| formula | symmetry | case | method | remark | result |
|---|---|---|---|---|---|
| trigonal Sn$_3$SeTe$_2$ | P$\bar{3}$m1, trigonal | (0001) in-plane biaxial strain of -2.25% | WC | - | average volume per atom 28.8 A^3/atom |
| monoclinic HfZrGe$_2$O$_8$ | P2, monoclinic | (100) in-plane biaxial strain of +1% | DFT (LDA) | - | theoretical bandgap energy 3.44 eV |
| rhombohedral Ru$_4$GeSi$_3$ | R3, rhombohedral | - | GW (G0W0 from PBE) | doubtful: the step to a band edge, which was taken from another method's bands, may not hold here | theoretical minimum vertical band gap 0.520 eV |
| tetragonal Co$_4$Fe$_2$InGe | P4/nmm, tetragonal | - | PET-OMat-S (machine-learned potential) | - | elastic tensor component C$_{44}$ 99.93 GPa; Poisson's ratio (Hill) 0.338; isotropic aggregate V$_P$ 5.325 km s⁻¹; polycrystalline transverse sound velocity 2.633 km s⁻¹; Debye characteristic temperature from elastic data 378.6 K |